Pd4Ag3Al [I4/mmm, tetragonal] by MACE-MPA-0 (machine-learned potential) -> shear modulus (Hill average) 38.24 GPa, Young's modulus (Hill average) 103.9 GPa, elastic constant C11 163.5 GPa, elastic constant C12 81.71 GPa, elastic constant C13 117.1 GPa, elastic constant C33 148.2 GPa
PbSn2HgSe4 [Cmmm] by HSE06 hybrid DFT (remark: doubtful) -> density of states within about 0.4 eV of the Fermi level 0.103 states/eV per atom
Cs2MoOBr5 [I4mm] by CHGNet 0.3.0 (machine-learned potential) (remark: without LO-TO splitting) -> top optical phonon 802 cm-1
ordered Si0.4Ge0.6 [R3m, rhombohedral], at 3 GPa by r2SCAN meta-GGA -> volume 21 Å³/atom
Ge3As2Sb [C2/m], -1.5% biaxial strain in the (001) plane by optPBE-vdW -> volume 26 Å³/atom
Ca4Ag3Ge [R-3m, rhombohedral], uniaxially strained by -1.6% along [11-20] by DFT (PBEsol) -> density of states within about 0.2 eV of the Fermi level 0.423 states/eV per atom, energy relative to the unstrained cell 1.331 meV/atom, uniaxial stress, positive in tension -1.090 GPa
Mg2CuScSe4 [I-4, tetragonal], at 6 GPa by PBE0 -> computed band gap 3.9 eV
Hf5Ta [P-62m, hexagonal] by r²SCAN-L -> volume 22 Å³/atom
Ge2SiN4 [I-42d, tetragonal] by HSE06 hybrid DFT -> lattice constant a 6.708 Å, lattice constant c 6.591 Å, density 5.137 g/cm³, mean distance to the nearest neighbour 1.767 Å, shortest distance from Ge to its first shell of neighbours 1.842 Å, longest distance from Ge to its first shell of neighbours 1.842 Å
VTa2NiSi4 [Pmm2], at 3 GPa by DFT (PBEsol) -> density of states within about 0.2 eV of the Fermi level 0.393 states/eV per atom
L10 MnGa [P4/mmm], +2% uniaxial strain along [110] by DFT (PBEsol) (remark: not the ground state) -> mean transverse strain -0.987 %
zinc metasilicate (ZnSiO3) [Ibam, orthorhombic], uniaxially strained by +1% along [001] by r2SCAN meta-GGA -> static permittivity 5
HfCu4Cd [F-43m, cubic] by MACE-MPA-0 (machine-learned potential) -> longitudinal speed of sound in a polycrystal 4.332 km/s, transverse speed of sound in a polycrystal 2.254 km/s, elastic Debye temperature 308.1 K
La2Cu2O5 [Pbam, orthorhombic], (001) plane strained biaxially by -1.2% by HSE12s+SOC -> computed band gap 0.0 eV
chlorogermane (GeH3Cl) [Cmc21, orthorhombic] by vdW-DF (remark: doubtful) -> hole mass (harmonic mean over directions) 1.797 m_e
lutetium hafnate (Lu2Hf2O7) [C2/m, monoclinic] by MACE-MPA-0 (machine-learned potential) (remark: without LO-TO splitting) -> top optical phonon 831 cm-1
CaCrH6 [R-3, rhombohedral] by r²SCAN+rVV10 -> density of states within about 0.2 eV of the Fermi level 0.127 states/eV per atom, spin polarisation near the Fermi level 7.64 %, largest spin moment on one atom 2.229 μB
ordered AlAs0.5Sb0.5 [Aem2, orthorhombic] by MACE-MPA-0 (machine-learned potential) -> volume 26 Å³/atom
UO2Br [Cmcm], +2.4% uniaxial strain along [100], other dimensions held by r²SCAN+D3(BJ) -> computed band gap 0.3 eV
Sb2AsTe [P2/m, monoclinic], ordered, space group P2/m, 67% unlike pairs by PET-MAD-S 1.6 (machine-learned potential) (remark: doubtful) -> volume 28 Å³/atom
NpSi [P21/m, monoclinic], (100) plane strained biaxially by +3% by HSE06 hybrid DFT -> net moment 0.0 μB/atom
TiCo3B2 [P6/mmm] by DFT (PBEsol) -> elastic constant C13 221.0 GPa, elastic constant C33 385.3 GPa, elastic constant C44 182.0 GPa, largest spin moment on one atom 0.146 μB, Poisson's ratio (Hill average) 0.270, longitudinal speed of sound in a polycrystal 8.038 km/s
Sc3PtNi2 [P4/mmm] by HSE06 hybrid DFT -> energy of formation -0.8 eV/atom
Fe13Ge3 [Pm-3m, cubic], uniaxially strained by -1.5% along [111] by PET-OMat-S (machine-learned potential) -> volume 12 Å³/atom